Computed values

[DFT (PBEsol)] amorphous Ru35W65, melt-quenched (remark: one sample is partly crystalline; a learned potential made the glass): typical distance from Ru to the nearest atom of the same element = 2.62 Å, typical interatomic distance from ruthenium to the closest tungsten = 2.53 Å, typical distance from W to the nearest atom of the same element = 2.61 Å
[DFT (PBEsol)] Rh (rhodium metal) in Fm-3m, randomly distributed substitutional Ru on Rh sites, concentration of 5.8 per 100 host sites: typical d_NN(Ru–Ru) = 3.40 Å, typical distance d(Ru–Rh) to the closest Rh atom = 2.64 Å, typical d_NN(Rh–Rh) = 2.66 Å
[DFT (PBEsol)] Ru35Nb65 as a non-crystalline solid, formed by rapid cooling of the melt (remark: not fully relaxed; a learned potential made the glass): typical distance from Ru to the nearest atom of the same element = 2.72 Å, typical interatomic distance from ruthenium to the closest niobium = 2.55 Å, typical distance from Nb to the nearest atom of the same element = 2.74 Å